DFT results

compound & symmetry & method & highest polar longitudinal frequency [cm-1] & experiment \\
\hline
hexagonal VRbBr3 & P63/mmc & r2SCAN+U+rVV10 and HSE06 & 261 & - \\
monoclinic CdAg2SiTe3Se & Cm & r2SCAN and r2SCAN+rVV10 & 390 & - \\
triclinic ZnSrF6 & P-1 & r2SCAN and HSE06 & 508 & - \\
orthorhombic Hf3O3N2 & Cmc21 & r²SCAN & 875 & - \\
orthorhombic NbAg3Te2S2 & Cmm2 & r2SCAN and r2SCAN+rVV10 & 399 & - \\
monoclinic CaSr2BaTe4 & P2/m & r2SCAN and r2SCAN+rVV10 & 185 & - \\
orthorhombic NiO4F2 & Pca21 & r2SCAN+rVV10 and HSE06 & 1532 & - \\
BaAl4Se7 & Pc & r2SCAN and r2SCAN+rVV10 & 440 & - \\
orthorhombic Mn2SiO4 & Pnma & r2SCAN+U and HSE06 & 1027 & - \\
Cs3(B12H12)Cl & R-3m & r²SCAN & 2597 & - \\
hexagonal Mg2Ba2Sb2O & P63/mmc & r2SCAN and r2SCAN+rVV10 & 638 & - \\
triclinic ordered Hf0.75Zr0.25O2 & P-1 & r²SCAN & 804 & - \\
distorted infinite-layer FeCaO2 & - & r2SCAN+U and HSE06 & 666 & - \\
tetragonal Ca4GeP4 & P42/nmc & r²SCAN & 375 & - \\
tetragonal Al2SnB2O6F2 & I41/amd & r²SCAN & 1428 & - \\
rocksalt NiO & - & PBEsol+U & 569 & zone-centre LO phonon = 580 cm⁻¹ (298 K, green NiO, infrared) \\